Calculated properties

- Co4Pt3Ni (Immm): DFT-PBEsol average DOS within approximately ±0.2 eV of the Fermi level 1.089 states/eV per atom, spin polarization near the Fermi level -60.89 %, shear modulus (VRH average) 109.6 GPa, Young's modulus E in the Hill approximation 286.5 GPa, largest on-site spin moment 1.855 μB, Voigt-Reuss-Hill Poisson ratio ν_VRH 0.307
- Cs2Fe2IBr5 (Cm): DFT-PBEsol cell volume per atom 35.2 Å^3/atom
- CoPt(001) surface (No. 129), 7.2 Å film: MS1 electron work function 5.32 eV
- B1 KH, neutral interstitial H, 32-atom cell, K-rich: DFT (r2SCAN) ΔEf 1.99 eV
- SrAcFeO4 (No. 107), Zn on the Fe site, 1 in 5: DFT (r2SCAN) substitution energy E_sub 0.03 eV
- Mg3Pt7, thin (100)-oriented layer, about 14 Å thick ({110} on the underlying cubic axes): MS1 electron work function 4.16 eV
- BaIrIn2(11-20) surface (No. 160), 4.7 Å film: hybrid DFT (HSE06) (remark: doubtful: it includes the strain energy of another functional's geometry) surface energy per unit area 0.67 J/m2
- ordered Mg0.8Zn0.2Y (No. 123): r²SCAN+SOC average DOS within approximately ±0.4 eV of the Fermi level 0.939 states/eV per atom
- Ti5Ga3(101) surface (No. 140), 4.4 Å film: DFT (r2SCAN) calculated bandgap energy 0.00 eV
- PdSeICl (No. 2), free-standing 2D crystal, 2 layers: HSEsol (remark: doubtful: the cells may differ in a second way, such as a distortion that only some of them made, so their differences needn't come from the stated change) calculated bandgap energy 1.78 eV
- Nb2W2Mo3C7 (No. 156), Ag on the Mo site (site 2 of 3), 11.1% Ag: HSEsol average DOS within approximately ±0.4 eV of the Fermi level 0.259 states/eV per atom
- monoclinic As2Te3, Cu on the Te site (site 3 of 3), 1 in 18: vdW-DF2 (remark: doubtful: it includes the strain energy of another functional's geometry) substitution energy E_sub 1.15 eV
- ringwoodite (Mg2SiO4), Ir on the Mg site, 1 in 8: r²SCAN+rVV10 total spin moment ms of the cell 1 μB, largest on-site spin moment 0.677 μB
- Pd3In7 (No. 229), Ta on the In site (7-fold site), 1 in 28: DFT (r2SCAN) lattice constant a 9.481 Å, ⟨d⟩ from the doped site to its 7 NNs 2.874 Å, change in average atomic volume -0.593 %
- TiMoCN (P63mc), P substituting for N, 1 in 8: DFT (r2SCAN) (remark: doubtful) substitution energy E_sub 2.18 eV
- Ta4MoS3Se7 (No. 8), Sb on the S site (site 1 of 3), 1 in 9: SevenNet-l3i5 (machine-learned potential) (remark: doubtful: it includes the strain energy of another functional's geometry) substitution energy E_sub 1.41 eV